According to DFT-LDA, cubic Fe (space group Im-3m) (remark: doubtful) has a spin polarisation of the electronic states near the Fermi level of 30.18 %. At the vdW-DF-C09 level, a neutral potassium monovacancy (V_{K}) in trigonal RhK2F6 (space group P-3m1) (supercell of 27 atoms) shows a density of electronic states g(E) within roughly 0.4 eV on either side of the Fermi level of 0.551 states/eV per atom, a spin polarisation of the electronic states near the Fermi level of -66.89 %, a total magnetic moment per cell of 4 μ_B and a max. atomic spin moment ms of 0.810 μ_B. According to r2SCAN meta-GGA, a neutral Fe vacancy in L12 Pd3Fe (space group Pm-3m) (32-atom cell, Pd-rich) (remark: doubtful: it includes the strain energy of another functional's geometry) has a defect formation energy of 0.8 eV. According to HSEsol, the (100) surface plane of orthorhombic ZnBaOS (space group Cmcm) (5.9 Å thick) has an ionization potential of 5.4 eV. At the r2SCAN+rVV10 level, monoclinic Ge4STe3 (space group Pm) shows a ΔHf of -0.1 eV/atom. According to GGA-PBEsol, the (001) surface plane of monoclinic TiGe2O6 (space group C2) (11.6 Å thick) has a mean nearest-neighbour (NN) spacing of 1.760 Å, a film thickness t from the outermost nuclear positions of 9.258 Å and a shortest interatomic distance of 1.740 Å. According to GGA-PBEsol, tetragonal CdNi2O4 (space group I41/a) has a magnetic moment per atom of 0.3 Bohr magnetons per atom. At the HSE06@PBE level, the (100) surface of GaAl2N3 (space group Cmc21) (4.7 Å film) shows an ionization potential of 6.3 eV. At the r2SCAN meta-GGA level, the (11-20) surface plane of wurtzite AlSb (space group P63mc) (8.7 Å thick) shows an ionization potential of 5.3 eV. Experimentally, AlSb (F-43m) has an ionisation energy of 5.2 eV. According to rev-vdW-DF2, trigonal MoWS2Te2 (space group P3m1) has a cell length a of 3.349 Å and a lattice constant c of 13.29 Å. According to r2SCAN+rVV10, orthorhombic PbGeSe2 (space group Pmn21) has a ΔHf of -0.4 eV/atom. At the GGA-PBEsol level, an indium substitutional on magnesium (In_{Mg}) (next to 3 Bi and 3 Sb) in trigonal Mg3SbBi (space group P3m1) (biaxial ε∥ = -0.8% on (0001), doping level 1/18) shows a calculated energy gap between occupied and unoccupied states of 0.000 eV.